Q: What does DFT-r2SCAN give for rhombohedral Ba$_2$Sr$_2$Ga$_2$TiTeO$_{12}$ [R$\bar{3}$m]?
A: The crystal density is 6.35 g/cc and the cohesive energy (E$_{coh}$) is 5.32 eV per atom.

Task: estimate the PBE0 result for tetragonal Y$_3$Be$_2$P$_4$N$_{11}$ [P4bm].
Answer: E$_{form}$ -1.17 eV per atom

Q: What does r²SCAN+rVV10 give for trigonal Ba$_3$H$_2$Si$_2$O$_6$ [P$\bar{3}$m1]?
A: The computed E$_{gap}$ is 4.70 eV.

Task: estimate the DFT-r2SCAN result for a tetragonal Hg$_6$Ga$_2$Se$_9$(100) slab [P$\bar{4}$n2].
Answer: ionisation energy 5.89 eV